| formula | method | remark | E_ads (vs. isolated atom, negative = bound) [eV] |
|---|---|---|---|
| single Si adatom on the W(100) surface | RPBE | not checked against measurements | -6.365 |
| lone Y ad-atom directly on TiN(100), with no layer in between | RPBE | the same calculation in r2SCAN+rVV10 missed its lab check on metal adatoms; the program warned about an electronic state | -2.132 |
| single Na adatom on the Pt(100) surface | r2SCAN+rVV10 | this method missed its lab check on metal adatoms | -3.344 |
| lone Os ad-atom directly on RuAl(110), with no layer in between | RPBE | the same calculation in r2SCAN+rVV10 missed its lab check on metal adatoms | -5.428 |
| single Re adatom on the Zn(0001) surface | DFT-PBEsol | the same calculation in r2SCAN+rVV10 missed its lab check on metal adatoms; functionals disagree on its spin | -4.003 |
| a single Y adatom on bare AlN(10-10) | DFT-PBEsol | the same calculation in r2SCAN+rVV10 missed its lab check on metal adatoms | -4.564 |
| adsorbed Ag monomer on Co(0001) stretched biaxially by 3% | r2SCAN+rVV10 | this method missed its lab check on metal adatoms | -2.788 |
| a single Ge adatom on monolayer h-BN | HSE06+D3(BJ)//r2SCAN+rVV10 | not checked against measurements | -0.663 |
| a single Nb adatom on monolayer 1T-ZrS2 | r2SCAN+rVV10 | this method missed its lab check on metal adatoms | -5.014 |
| single Ti adatom on the Ni(100) surface | r2SCAN+rVV10 | this method missed its lab check on metal adatoms | -5.344 |
| a single Ti adatom on monolayer MoSe2 | HSE06+D3(BJ)//r2SCAN+rVV10 | the same calculation in r2SCAN+rVV10 missed its lab check on metal adatoms | -2.030 |
| a single Al adatom on monolayer WS2 under 1.5% of biaxial tension | rev-vdW-DF2 | the same calculation in r2SCAN+rVV10 missed its lab check on metal adatoms | -1.209 |
| a single Ru adatom on graphene under 1.5% of biaxial tension | rev-vdW-DF2 | the same calculation in r2SCAN+rVV10 missed its lab check on metal adatoms | -2.013 |
| single Co adatom on the Cu(111) surface whose outermost layer is one-quarter Ga | RPBE | the same calculation in r2SCAN+rVV10 missed its lab check on metal adatoms; the added element's arrangement is assumed | -2.331 |